Calculated properties

EAM (force field) predicts that hcp Re (-3% biaxial strain parallel to (10-10)) has an energy relative to the unstrained cell of 55.79 meV/atom and a mean in-plane stress, positive in tension of -20.97 GPa.